DFT results

When the KTa0.75Nb0.25O3/SrHfO3 heterojunction grown on SrHfO3(001) is calculated with a dielectric-dependent hybrid with spin–orbit coupling, the ΔEv (KTa0.75Nb0.25O3 relative to SrHfO3) is 0.594 eV, the calculated energy gap of KTa0.75Nb0.25O3 is 3.248 eV and the calculated energy gap of SrHfO3 is 6.437 eV.
When the Al0.0625Ga0.9375P0.8125Sb0.1875/Ge heterojunction grown on GaAs(110) is calculated with HSE06 with spin–orbit coupling, the ΔEv (Al0.0625Ga0.9375P0.8125Sb0.1875 relative to Ge) is -0.670 eV, the calculated energy gap of Al0.0625Ga0.9375P0.8125Sb0.1875 is 1.616 eV and the calculated energy gap of Ge is 0.711 eV.